Simulation summary

## Ba2CaZnC4O12 in Pm
r²SCAN results
average Zn-site bond length (7 nearest neighbors): 2.247 Å